β-Si3N4(0001) terminated with 6.0 NH2 and 6.0 NH groups per nm², reaction N-H* + SnCl4 → N-SnCl3* + HCl (first ligand exchange), 1.50 nm² cell
functional: r2SCAN+rVV10
zero-point correction to the activation barrier (from the adsorbed state): 0.00 eV
zero-point correction to the transition-state energy (relative to the separated reactants): 0.02 eV
zero-point correction to the adsorption energy before reaction: 0.02 eV
zero-point correction to the reaction energy (from the separated reactants to the separated products): -0.13 eV

adsorbate-free AlSb(110), reaction GaCl3(g) → GaCl2* + Cl* (dissociative adsorption; GaCl2 goes to the Sb atom and Cl to the Al atom) at two bonded surface atoms (bare Al and bare Sb), 1.61 nm² cell
functional: r2SCAN+rVV10
remark: the saddle may be that of another motion
zero-point correction to the activation barrier (from the adsorbed state): -0.01 eV
zero-point correction to the transition-state energy (relative to the separated reactants): 0.02 eV

(2×1)-reconstructed Si0.5Ge0.5(100) surface with each dimer atom terminated by one hydrogen atom, etch step (*Ge)2(*SiH)Ge• + CCl4(g) → (*Ge)2(*SiH)GeCl + CCl3(g) (the dangling bond taking Cl from CCl4), 1.22 nm² cell
functional: r2SCAN+rVV10
remark: one random arrangement of the alloy
zero-point correction to the activation barrier (from the adsorbed state): -0.03 eV
zero-point correction to the transition-state energy (relative to the separated reactants): -0.02 eV
zero-point correction to the adsorption energy before reaction: 0.01 eV
zero-point correction to the reaction energy (from the separated reactants to the separated products): -0.02 eV

α-cristobalite SiO2(101) with 4.9 NH2 per nm², etch step (*O)3SiF + HF(g) + HF(g) → (*O)2SiF2 + *OH + HF(g) (HF breaking the Si-O back bond, with a second HF as the proton's relay), 1.63 nm² cell
functional: r2SCAN+rVV10
remark: the surface is metastable, as it has a lower form
zero-point correction to the activation barrier (from the adsorbed state): 0.00 eV
zero-point correction to the transition-state energy (relative to the separated reactants): 0.10 eV
zero-point correction to the co-adsorption energy of both molecules before reaction: 0.10 eV
zero-point correction to the reaction energy (from the separated reactants to the separated products): 0.10 eV

2×1-reconstructed clean Ge(001), reaction SiF4(g) → SiF3* + F* (dissociative adsorption; the two halves go to the two atoms of one dimer) at whichever two nearby dimer atoms give the lowest path (bare Ge and bare Ge), 2.56 nm² cell
functional: r2SCAN+rVV10
zero-point correction to the activation barrier (from the adsorbed state): -0.02 eV
zero-point correction to the transition-state energy (relative to the separated reactants): -0.01 eV
zero-point correction to the adsorption energy before reaction: 0.01 eV
zero-point correction to the reaction energy (from the separated reactants to the product): 0.00 eV

ZnF2(110) with an extra ZnF2 formula unit, ligand transfer F* + BCl3 → Cl* + BFCl2, which hands Cl to the added Zn atom (originally bonded to 5 F), 1.65 nm² cell
functional: r2SCAN+rVV10
zero-point correction to the activation barrier (from the adsorbed state): -0.01 eV
zero-point correction to the transition-state energy (relative to the separated reactants): 0.02 eV
zero-point correction to the adsorption energy before reaction: 0.03 eV

adsorbate-free GaAs(110), reaction AsH3(g) → AsH2* + H* (dissociative adsorption; AsH2 goes to the Ga atom and H to the P atom) at two bonded surface atoms (bare Ga and bare P), 1.35 nm² cell
functional: r2SCAN+rVV10
remark: the saddle may be that of another motion
zero-point correction to the activation barrier (from an intermediate): 0.00 eV
zero-point correction to the transition-state energy (relative to the separated reactants): 0.06 eV

Si(111) whose top-layer Si atoms each carry one F, etch step (*Si)3Si• + PF5(g) → (*Si)3SiF + PF4(g) (the dangling bond taking F from PF5), 1.15 nm² cell
functional: r2SCAN+rVV10
zero-point correction to the activation barrier (from the adsorbed state): -0.04 eV

hydroxylated α-Al2O3(0001) (5.1 nm⁻² terminal OH, 5.1 nm⁻² bridging OH), etch step *Al + *OH + HI(g) → *Al-I + H2O(g) (HI turning OH into H2O), 1.37 nm² cell
functional: r2SCAN+rVV10
remark: the saddle covers only a later part of the step; the saddle may be that of another motion
zero-point correction to the activation barrier (from the start of the path): 0.01 eV
zero-point correction to the transition-state energy (relative to the separated reactants): 0.16 eV

H-precovered InN(0001), reaction AlCH3(g) + H* → AlH(CH3)* (insertion in a surface bond) at a surface In atom, H on three top atoms in four, 1.30 nm² cell
functional: r2SCAN+rVV10
remark: a carrier lies partly on the slab's underside
zero-point correction to the activation barrier (from the adsorbed state): -0.07 eV
zero-point correction to the transition-state energy (relative to the separated reactants): 0.08 eV
zero-point correction to the adsorption energy before reaction: 0.14 eV
zero-point correction to the reaction energy (from the separated reactants to the product): 0.10 eV

otherwise clean InP(110), reaction H* + H* → H2(g) (recombinative desorption) at two top atoms that face each other across a trough (In-H and P-H), 1.47 nm² cell
functional: r2SCAN+rVV10
zero-point correction to the activation barrier: -0.10 eV
zero-point correction to the reaction energy (to the separated products): -0.11 eV

OH-covered bixbyite In2O3(111), bridging OH site density 3.4 per nm², reaction O-H* + O-InMe(dmp)* → (O)2In(dmp)* + CH4 (later ligand exchange; following O-H* + InMe2(dmp) → O-InMe(dmp)* + CH4; the grafted In is bonded to one O and one OH of the surface; dmp = 3-dimethylaminopropyl), 1.78 nm² cell
functional: r2SCAN+rVV10
zero-point correction to the activation barrier: -0.05 eV

clean InAs(001)-β2(2×4), reaction Si2H6(g) → SiH3* + SiH3* (dissociative adsorption; SiH3 goes to the In atom and SiH3 to the As atom) at a threefold atom at the trench's edge and the dimer atom that it bears (bare In and bare As), 2.96 nm² cell
functional: r2SCAN+rVV10
zero-point correction to the activation barrier (from the adsorbed state): -0.06 eV
zero-point correction to the transition-state energy (relative to the separated reactants): -0.04 eV
zero-point correction to the adsorption energy before reaction: 0.02 eV

clean m-HfO2(-111), reaction Si2H6 → SiH3* + SiH3* (dissociative adsorption), 1.31 nm² cell
functional: r2SCAN+rVV10
zero-point correction to the activation barrier (from the adsorbed state): -0.03 eV
zero-point correction to the transition-state energy (relative to the separated reactants): 0.05 eV
zero-point correction to the adsorption energy before reaction: 0.08 eV
zero-point correction to the reaction energy (from the separated reactants to the product): 0.07 eV

2 × 1 H-covered (001) surface of cubic 3C-SiC, reaction SiHCl(g) + H* → SiH2Cl* (insertion in a surface bond) at a surface Si atom, 1.52 nm² cell
functional: r2SCAN+rVV10
zero-point correction to the activation barrier (from the adsorbed state): -0.02 eV
zero-point correction to the transition-state energy (relative to the separated reactants): 0.03 eV
zero-point correction to the adsorption energy before reaction: 0.06 eV
zero-point correction to the reaction energy (from the separated reactants to the product): 0.10 eV